crystal	space group	functional	me* [mₑ]
MoO2Br2 (molybdenum dibromide dioxide)	Pmm2	r2SCAN+rVV10	2.10